Calculated properties

- rhombohedral Ti2CrMo3 [R-3m, #166]: DFT (LDA) density of electronic states g(E) within roughly 0.4 eV on either side of the Fermi level 0.707 states/eV per atom, mixing energy relative to TiCr2 and TiMo2 in the Fd-3m structure 19.93 meV atom⁻¹